cubic CoLiCs<sub>2</sub>C<sub>6</sub>N<sub>6</sub> in Fm-3m, #225, neutral N antisite on the C site, 32-atom cell by TASK → total spin moment per cell 0.998 μ_B, maximum site-projected spin moment 0.777 μ_B
trigonal Nb<sub>3</sub>Ta<sub>2</sub>HfC<sub>6</sub> in P3m1, #156, Ge on the C site (site 5 of 6), 1 in 24 by HSE06 (remark: doubtful: it includes the strain energy of another functional's geometry) → ΔE<sub>sub</sub> 3.73 eV
SrAuAg2 in R3m, (11-20) surface, 4.7 Å film by PBEsol (remark: doubtful) → workfunction 4.01 eV
orthorhombic GaZn<sub>3</sub>Mo<sub>2</sub>Ta<sub>4</sub> in Amm2, #38 by SG4 → volume per atom 15.5 Å³ per atom
rhombohedral Al<sub>3</sub>GaBAs<sub>5</sub> in R3m, #160, (11-20) facet, 7.8 Å film by r²SCAN → E<sub>vac</sub> − E<sub>CBM</sub> 4.16 eV
tetragonal Pt<sub>2</sub>Rh in I4<sub>1</sub>/amd, #141 by r²SCAN → near-Fermi-level density of states (DOS, window half-width ≈ 0.4 eV) 1.558 states/eV per atom
rhombohedral InNi<sub>8</sub>Ca<sub>3</sub> in R3m, #160, neutral Ni monovacancy (site 3 of 4), 36-atom cell by AM05 → near-Fermi-level density of states (DOS, window half-width ≈ 0.4 eV) 0.906 states/eV per atom
Sr3Al2Sn2 in Immm, (100) surface, 4.5 Å film by rev-vdW-DF2 → near-Fermi-level density of states (DOS, window half-width ≈ 0.2 eV) 1.255 states/eV per atom
orthorhombic Hg<sub>3</sub>MgSe<sub>2</sub>Te<sub>2</sub> in Pmm2, #25, neutral Cu interstitial defect, 32-atom cell, from the pure elements by HSE06 (remark: doubtful: it includes the strain energy of another functional's geometry) → formation energy E<sub>f</sub> 1.25 eV
pyrite-type SiN<sub>2</sub>, (0 0 1) facet, 11.1 Å film by HSE06 → valence band maximum below the vacuum level 6.67 eV
CsKIn2F6 in R3 by PBEsol → K<sub>0</sub> 35 GPa
monoclinic Cu<sub>3</sub>Pt<sub>2</sub> in C2/m, #12, Zn on the Pt site, 1 in 12 by PBEsol → near-Fermi-level density of states (DOS, window half-width ≈ 0.4 eV) 0.542 states/eV per atom
triclinic Sr<sub>2</sub>Te<sub>3</sub>Se in P1, #1 by r²SCAN+D3(BJ) (remark: doubtful: it includes the strain energy of another functional's geometry) → alloy formation enthalpy from the C2/c parent compounds SrSe<sub>2</sub> and SrTe<sub>2</sub> 22.13 meV/atom
La3RuSn in P21/m, (010) surface, 3.6 Å film by HISS → near-Fermi-level density of states (DOS, window half-width ≈ 0.2 eV) 1.060 states/eV per atom
monoclinic Rb2MoO2S2 in C2/c, Nb_Mo, substituted fraction x = 1/4 by r²SCAN+D3(BJ) → ΔE<sub>sub</sub> -0.16 eV
tetragonal Ru<sub>4</sub>Zr<sub>5</sub>Hf in P4/mmm, #123, (1 1 0) facet, 6.9 Å film by r²SCAN → workfunction 4.19 eV
tetragonal AlAu<sub>2</sub> in I4<sub>1</sub>/amd, #141, (0 0 1) facet, 22.8 Å film by PBEsol → near-Fermi-level density of states (DOS, window half-width ≈ 0.2 eV) 0.310 states/eV per atom
tetragonal SnGaPdSc<sub>3</sub> in I4/mmm, #139 by OFR2 → volume per atom 19.5 Å³ per atom
tetragonal In<sub>5</sub>Ti<sub>2</sub> in P4/mbm, #127 by LDA → near-Fermi-level density of states (DOS, window half-width ≈ 0.4 eV) 0.686 states/eV per atom
orthorhombic Zn<sub>2</sub>CdTe<sub>3</sub> in Imm2, #44, (0 1 0) facet, 6.6 Å film by PET-OMat-S (machine-learned potential) → surface formation energy 0.24 J/m^2
Ta<sub>2</sub>S<sub>3</sub>, film with its surfaces parallel to the (110) planes, about 11 Å thick, with Mo for the outermost Ta by r²SCAN → near-Fermi-level density of states (DOS, window half-width ≈ 0.2 eV) 0.263 states/eV per atom, spin polarization near E<sub>F</sub> 10.10 %, maximum site-projected spin moment 0.634 μ_B
orthorhombic PtCo<sub>6</sub>Nb<sub>5</sub> in Immm, #71 by OFR2 → near-Fermi-level density of states (DOS, window half-width ≈ 0.4 eV) 1.081 states/eV per atom
tetragonal PdIr<sub>2</sub>Ti<sub>3</sub> in P4/mmm, #123, neutral Ti antisite on the Pd site, 24-atom cell, from the pure elements by r²SCAN → formation energy E<sub>f</sub> 1.32 eV
Rh2AgZn3 in P4/mmm by PBEsol (remark: without LO-TO splitting) → highest phonon wavenumber at q = 0 (without LO–TO splitting) 225 cm^-1
orthorhombic ZnPtSr in Pnma, #62, (0 1 0) facet, 8.9 Å film by HSE06 → workfunction 3.04 eV
trigonal Sn<sub>2</sub>CoY<sub>6</sub> in P31m, #157, Al on the Sn site, 1 in 6 by r²SCAN → unit-cell edge length a 8.501 Å, c-axis length 3.888 Å, average distance from the dopant site to its 9 nearest neighbors 3.268 Å, relative variation of the volume per atom -0.631 %
Nb3IrPt2 in P4/mmm, (110) surface, 6.0 Å film by PBEsol → theoretical E<sub>gap</sub> 0.00 eV
InGa4PAs4 in R3m by PBEsol → K<sub>0</sub> 67 GPa
tetragonal In<sub>2</sub>Sc<sub>3</sub>Mg in P4/mmm, #123, (1 1 0) facet, 7.5 Å film by PBEsol → near-Fermi-level density of states (DOS, window half-width ≈ 0.2 eV) 1.337 states/eV per atom
orthorhombic Rh<sub>5</sub>NbZr<sub>6</sub> in Immm, #71, (0 0 1) facet, 20.6 Å film by r²SCAN+SOC (remark: doubtful: it includes the strain energy of another functional's geometry) → surface formation energy 1.61 J/m^2
trigonal In<sub>3</sub>Ni<sub>2</sub> in P-3m1, #164, Li on the Ni site, 1 in 12 by PBEsol → ΔE<sub>sub</sub> 0.03 eV
Er2Sn2O7 in Fd-3m, N substituting for O (next to 4 Er), 1 in 28 by r²SCAN (remark: doubtful: it includes the strain energy of another functional's geometry) → ΔE<sub>sub</sub> 6.03 eV